First-principles data

| compound | symmetry | system | method | result |
|---|---|---|---|---|
| Ni2Cu3 | C2/m | +0.75% biaxial strain in the (100) plane | PBEsol | longest distance from Ni to its first shell of neighbours 2.535 Å; strain normal to the (100) plane -0.672 % |
| MnFe2Pt4Ni5 | Pmm2 | - | PBEsol | longest distance from Ni to its first shell of neighbours 2.707 Å |
| PtNi3GeSi3 | No. 6 | under biaxial strain of +1% in the (001) plane | PBEsol | longest distance from Ni to its first shell of neighbours 2.808 Å; strain normal to the (001) plane -1.006 % |
| FePtNi2 | No. 10 | under biaxial strain of +1.5% in the (010) plane | PBEsol | longest distance from Ni to its first shell of neighbours 2.706 Å; strain normal to the (010) plane -1.951 % |
| Co3Ni3Sn4S4 | No. 8 | under biaxial strain of +0.8% in the (001) plane | PBEsol | longest distance from Ni to its first shell of neighbours 2.182 Å; strain normal to the (001) plane -0.746 % |
| FePtPdNi | No. 65 | under biaxial strain of +1.5% in the (001) plane | PBE | longest distance from Ni to its first shell of neighbours 2.861 Å; strain normal to the (001) plane -1.098 % |
| MnFe3Co2Ni2 | Fmmm | -1% biaxial strain in the (001) plane | PBE | longest distance from Ni to its first shell of neighbours 3.052 Å; strain normal to the (001) plane 0.966 % |
| Ni4GeSi | No. 59 | - | PBE | longest distance from Ni to its first shell of neighbours 2.726 Å |
| Ag5NiSn2 | Pmm2 | -2% uniaxial strain along [100] | LDA | longest distance from Ni to its first shell of neighbours 2.977 Å; mean transverse strain 0.801 % |
| PdNiGe2 | Pmn21 | +1.5% biaxial strain in the (001) plane | PBEsol | longest distance from Ni to its first shell of neighbours 2.951 Å; strain normal to the (001) plane -1.636 % |
| Ni2AuSn | No. 63 | under biaxial strain of +1.2% in the (001) plane | PBEsol | longest distance from Ni to its first shell of neighbours 2.796 Å; strain normal to the (001) plane -1.208 % |
| FeNiO2 | No. 12 | ε_[010] = -2.25%, uniaxial | PBEsol | longest distance from Ni to its first shell of neighbours 2.095 Å; mean transverse strain 0.744 % |
| Ni2Cu5 | No. 12 | under biaxial strain of -3% in the (001) plane | PBE | longest distance from Ni to its first shell of neighbours 2.615 Å; strain normal to the (001) plane 3.421 % |
| CoNiGeSi | No. 26 | ε_[010] = -1.5%, uniaxial | PBEsol | longest distance from Ni to its first shell of neighbours 2.735 Å; mean transverse strain 0.603 % |
| MnP-type nickel germanide | - | under biaxial strain of -1.2% in the (001) plane | PBEsol | longest distance from Ni to its first shell of neighbours 2.806 Å; strain normal to the (001) plane 1.628 % |
| orthorhombic nickel monosilicide | No. 62 | - | PBE | longest distance from Ni to its first shell of neighbours 2.701 Å |
| Ni3GeSi | No. 63 | - | PBEsol | longest distance from Ni to its first shell of neighbours 2.622 Å |
| NiWMo2 | No. 35 | ε_[100] = -1.6%, uniaxial | PBEsol | longest distance from Ni to its first shell of neighbours 3.167 Å; mean transverse strain 0.645 % |
| CoPtNi2Si4 | No. 6 | ε_[001] = +1%, uniaxial | r2SCAN | longest distance from Ni to its first shell of neighbours 2.798 Å; mean transverse strain -0.294 % |
| PtNiSi2 | No. 31 | under biaxial strain of -0.8% in the (100) plane | PBE | longest distance from Ni to its first shell of neighbours 2.826 Å; strain normal to the (100) plane 0.895 % |
| Ru7Ni3 | No. 38 | under biaxial strain of +1.6% in the (100) plane | PBE | longest distance from Ni to its first shell of neighbours 2.733 Å; strain normal to the (100) plane -0.932 % |
| Pt2Mo-type VNi2 | Immm | -1% uniaxial strain along [010] | PBEsol | longest distance from Ni to its first shell of neighbours 2.523 Å; mean transverse strain 0.432 % |
| Hf2CoNi3Si4 | No. 21 | under biaxial strain of -1.5% in the (001) plane | PBE | longest distance from Ni to its first shell of neighbours 2.254 Å; strain normal to the (001) plane 1.411 % |
| MnCoNi6 | Pmm2 | +3% uniaxial strain along [001] | PBE | longest distance from Ni to its first shell of neighbours 2.637 Å; mean transverse strain -0.807 % |